- D011 nickel trialuminide, Pd_Ni, 1 out of 8: PET-OMat-S (machine-learned potential) substitutional energy -0.25 eV
- monoclinic PdPt9Al6 (No. 6), dopants on mutually distant sites: r²SCAN DOS within ~0.4 eV of EF 0.277 states/eV per atom, energy change ΔE on forming the pair from isolated defects -0.026 eV
- cubic BaSrCuSb (No. 216): r²SCAN lowest photon energy hν with α ≥ 10 μm⁻¹ 0.810 eV, R(589 nm) 38.86 %, n at 589 nm 3.266, optical constant k at λ = 589 nm 1.780, n at 193 nm 0.834, optical constant k at λ = 193 nm 1.582
- Al2Cu, slab model of the (010) surface, ~8 Å thick ({110} of the parent cubic lattice), outermost Cu replaced by Co: r²SCAN calculated bandgap 0.00 eV